Calculated properties

formula & space group & theory & density [g/cm³] & energy above competing phases [meV/atom] & cohesive energy [eV/atom] \\
\hline
AlCoCaO$_4$ & #62 & DFT (r2SCAN) & 4.80 & 43 & 5.70 \\